Formula; System; Method; Remark; Result
Si(001)-(2×1) with SB steps having rebonded edges and H passivation away from the reaction site; reaction SbH3(g) → SbH2* + H* (dissociative adsorption) at two neighbouring rebonded atoms at a step's foot (bare Si and bare Si), 4.73 nm² surface cell; r2SCAN+rVV10; "this method missed its lab check on barriers; no saddle was found"; activation barrier (from the start of the path) 0.00 eV
α-quartz SiO₂(0001) slab terminated with 9.7 fluorine atoms per nm²; etch step (*O)2SiF2 + HCl(g) → (*O)SiClF2 + *OH (HCl breaking the Si-O back bond), 1.44 nm² surface cell; HSE06-D3(BJ)//r2SCAN+rVV10; r2SCAN+rVV10 missed its lab check on barriers; "activation barrier (from the adsorbed state) 1.50 eV; transition-state energy (relative to the separated reactants) 1.30 eV; reverse barrier 0.71 eV; overall barrier (largest rise from any state to a later one) 1.50 eV"
bare Pt(111) surface; reaction HfCp2Cl2 → Hf(C5H5)Cl2* + C5H5* (HfCp2Cl2 = dichlorobis(cyclopentadienyl)hafnium), 1.07 nm² supercell; optB88-vdW//r2SCAN+rVV10; "r2SCAN+rVV10 missed its lab check on barriers; a lower, reacted state exists; its electronic state is in doubt; the saddle covers only part of the step; the saddle may be that of another motion"; activation barrier (from the adsorbed state) 0.41 eV
bare Mo(110); reaction pyridine → C5H4N* + H* (by C-H scission), 1.12 nm² cell; RPBE//r2SCAN+rVV10; r2SCAN+rVV10 missed its lab check on barriers; "activation barrier (from the adsorbed state) 0.80 eV; transition-state energy (relative to the separated reactants) -0.49 eV"
bare (100) face of TiN; "reaction [C4H9O3P]H* + Ru(EtCp)2 → [C4H9O3P]Ru(EtCp)* + EtCpH (Ru(EtCp)2 = bis(ethylcyclopentadienyl)ruthenium) at a full inhibitor layer of butylphosphonic acid (bound by BuPO3H2 → PC4H10O3* + ½ H2; 5.6 per nm²), 1.78 nm² supercell"; r2SCAN+rVV10; "not checked against measurements; from a constrained structure, not a true saddle; its electronic state is in doubt"; activation barrier (from the adsorbed state) 9.31 eV
a-HfO₂ with an OH site density of 6.7 sites/nm²; reaction O-H* + SiH4 → O-SiH3* + H2, 1.19 nm² supercell; r2SCAN+rVV10; "this method missed its lab check on barriers; one patch of a glass that a learned potential made"; "activation barrier (from the adsorbed state) 0.85 eV; transition-state energy (relative to the separated reactants) 0.45 eV"
NH₂/NH-terminated amorphous Si₃N₄ (4.3 NH₂/nm², 4.3 NH/nm²); "reaction CHO2* + H* → H2 + CO2* at a full inhibitor layer of HCOOH (bound by HCOOH + NH2* → CHO2* + NH3; 4.3 per nm²), 1.16 nm² supercell"; rev-vdW-DF2//r2SCAN+rVV10; "r2SCAN+rVV10 missed its lab check on layers' densities and losses; its edge-sharing tetrahedra may be unusually reactive; one patch of a glass that a learned potential made; the slab has a lower form"; "activation barrier 3.45 eV; reaction energy (to the separated products) 1.89 eV"
otherwise hydrogen-terminated Si(001) 2x1 surface; "reaction C2H2(g) → C2H2* (addition to dangling bonds; one C atom bonds to each site) at the two atoms of one dimer (bare Ge and bare Ge), 2.36 nm² surface cell"; HSE06-D3(BJ)//r2SCAN+rVV10; r2SCAN+rVV10 missed its lab check on barriers; "activation barrier (from the adsorbed state) 0.30 eV; transition-state energy (relative to the separated reactants) -0.27 eV; reverse barrier 1.98 eV"
(010)-oriented β-Ga₂O₃ with a hydroxylated surface, 5.8 terminal and 5.8 bridge-bonded OH per nm²; "reaction O-GaMe2* + O → O-GaMe(CH2)* + OH (hydrogen abstraction by a radical; following O-H* + GaMe3 → O-GaMe2* + CH4; the grafted Ga is bonded to one O and one OH of the surface), 1.37 nm² surface cell"; ωB97M-V//r2SCAN+rVV10; "not checked against measurements; a spin crossing wasn't calculated"; "activation barrier (from the adsorbed state) 0.44 eV; transition-state energy (relative to the separated reactants) 0.18 eV"
hydroxylated (0001) surface of α-Al₂O₃ with a bridging OH density of 15.3 nm⁻²; reaction O-H* + ZnEt2 → O-ZnEt* + C2H6 (first ligand exchange), 1.37 nm² surface cell; r2SCAN+rVV10; this method missed its lab check on barriers; "activation barrier (from the adsorbed state) 0.70 eV; transition-state energy (relative to the separated reactants) -0.22 eV; reverse barrier (from the adsorbed products) 1.76 eV; overall barrier (largest rise from any state to a later one, desorption included) 0.70 eV"
otherwise H-terminated 4H-SiC(0001̄) with bilayer steps; reaction B(CH3)3(g) → B(CH3)2* + CH3* (dissociative adsorption) at two neighbouring atoms of a step's edge (bare Si and bare Si), 2.62 nm² surface cell; r2SCAN+rVV10; "this method missed its lab check on barriers; a spin crossing wasn't calculated"; "activation barrier (from the adsorbed state) 0.26 eV; reverse barrier 1.64 eV"
a-Ta₂O₅ with an OH site density of 4.7 sites/nm²; "reaction EtOH → OEt* + H* (by O-H scission; EtOH = ethanol), 1.27 nm² supercell"; optB88-vdW//r2SCAN+rVV10; "r2SCAN+rVV10 missed its lab check on barriers; a lower path may exist; one patch of a glass that a learned potential made; the slab has a lower form"; "activation barrier (from the adsorbed state) 0.74 eV; transition-state energy (relative to the separated reactants) -0.49 eV"
bare Ru(0001) surface; "reaction CH3O3S* → CH3O2S* + O* at a full inhibitor layer of methanesulfonic acid (bound by MeSO3H → CH3SO3* + ½ H2; 5.7 per nm²), 1.57 nm² supercell"; optB88-vdW//r2SCAN+rVV10; r2SCAN+rVV10 missed its lab check on layers' densities and losses; activation barrier 1.47 eV
a-TiO₂ with an OH site density of 4.1 sites/nm²; "reaction AcOH → OAc* + H* (by O-H scission; AcOH = acetic acid), 1.46 nm² supercell"; rev-vdW-DF2//r2SCAN+rVV10; "r2SCAN+rVV10 missed its lab check on barriers; one patch of a glass that a learned potential made"; "activation barrier (from the adsorbed state) 0.22 eV; transition-state energy (relative to the separated reactants) -0.95 eV"
(1̄11) HfF₄; ligand transfer F* + Hhfac → hfac* + HF, which hands hfac to a top Hf atom (originally bonded to 6 F), 1.78 nm² surface cell; RPBE//r2SCAN+rVV10; r2SCAN+rVV10 missed its lab check on barriers; "activation barrier (from the adsorbed state) 0.35 eV; transition-state energy (relative to the separated reactants) 0.91 eV; reverse barrier (from the adsorbed products) 0.51 eV; overall barrier (largest rise from any state to a later one, desorption included) 0.91 eV"